DFT results

compound, system, theory, remark, infrared intensity per cell for polarization perpendicular to the surface [km/mol]
amorphous SiO₂ with 4.1 OH/nm², "band of the twist of CH2 bonded to C and N (mixed with the rock of CH3 bonded to C; the lower in wavenumber of 2 such; one mode per cell) at the reacting site before the step O-H* + (O)2Hf(NEtMe)2* → (O)3Hf(NEtMe)* + HNEtMe (earlier: Hf(NEtMe)4 binds at O-H and loses NEtMe as HNEtMe, then the grafted group loses NEtMe as HNEtMe to another O-H), 1.5 nm² cell", r2SCAN+rVV10, "not checked against measurements; one small patch, and a learned potential made the glass", 0.4
bare molybdenum (110) substrate, "band of the symmetric Mo-N stretch of NH2 bonded to two Mo (2 modes per cell) at the reacting site after the step N2H4 → NH2* + NH2* (N2H4 dissociates at its N-N bond), 1.1 nm² cell", r2SCAN+rVV10, not checked against measurements; the product may have lower forms, 1.8